- LuBiC3N6 [R3], +2% biaxial strain in the (0001) plane, other dimensions held: PET-OMat-S (machine-learned potential) energy relative to the unstrained cell 4.408 meV/atom, mean in-plane stress, positive in tension 2.096 GPa
- SnAg8 [I4/mmm, #139]: DFT-LDA energy of formation -0.02 eV/atom
- AuScSr2O6 [Fm-3m, #225]: vdW-DF (remark: doubtful: it includes the strain energy of another functional's geometry) energy of formation -2.26 eV/atom
- Ti3HfO8 [Immm, #71], +0.8% uniaxial deformation along [100]: HSE longest distance from O to its first shell of neighbours 2.069 Å, mean transverse strain -0.266 %
- NiAs-type PtSn [P63/mmc], +2.25% biaxial strain in the (11-20) plane: HSE density of states within about 0.2 eV of the Fermi level 0.311 states/eV per atom, mean Fermi velocity 11.69 10⁵ m/s
- NiBa3O4 [R-3c, #167], +2% [0001] uniaxial strain, lateral dimensions fixed: HSE net moment 0.25 μB/atom
- V2BiInO8 [I-4, #82]: HSE energy of formation -2.02 eV/atom
- TiZrSi [P4/nmm, #129]: HSE calculated band gap 0.00 eV
- SnHfSe4 [P-3m1, #164]: optB88-vdW calculated band gap 0.42 eV
- Re3Si [Pm-3n]: HISS lowest optical phonon at the zone centre (negative if imaginary) -61.07 cm⁻¹
- In2Cu2AgNi [P3m1, #156]: WC density of states within about 0.2 eV of the Fermi level 0.305 states/eV per atom
- NaNCO [R3m, #160], under biaxial strain of +2.4% in the (0001) plane: GGA-PBEsol strain normal to the (0001) plane -1.072 %